Computed values

Task: estimate the HSE06 ΔSCF on r2SCAN+rVV10 geometries result for an F atom (bonded to C; one of 3 alike) of intact adsorbed CF3COOH on hydroxylated monoclinic ZrO2 (-111) facet with 4.5 μ-OH groups per nm² (coverage 0.75 per nm²) (remark: not checked against measurements; at best metastable, as a reacted form is lower; a bond of the surface opens).
Answer: F 1s core-electron binding energy shift (ΔCEBE) relative to F bound to C in an isolated CF3COOH molecule -1.94 eV

Task: estimate the PBEsol ΔSCF on r2SCAN+rVV10 geometries result for an F atom (in F2S; bonded to S; one of 2 alike) of reacted SF4 (split into F2OS (with O from the slab, with no bond to the surface), HF (with H from the slab, with no bond to the surface) and F (on Al)) on a-Al2O3 functionalized with OH at 7.2 groups/nm² (coverage 0.90 per nm²) (remark: not checked against measurements; one small patch, and a learned potential made the glass; the surface is metastable, as it has a lower form; other products may be lower).
Answer: ΔBE F 1s vs. gaseous SF4 reference averaged over 4 F atoms bonded to S -1.92 eV